Calculated properties

Compound  Symmetry  Method  Calculated absorption onset energy minus bandgap [eV]  Optical absorption edge at 10 μm⁻¹ (direct transitions only) [eV]  α_direct at λ = 589 nm [per μm]  Ideal solar conversion efficiency of a 0.5 micron thick PV cell without phonon-assisted absorption [%]
Tl2GaPaCl8  P2/m, no. 10  r2SCAN+rVV10 shifted to the HSE06 gap  0.36  2.39  0.26  12.9
Ge7Si9  P1, no. 1  r2SCAN shifted to the HSE06 gap  1.14  2.75  0.78  11.0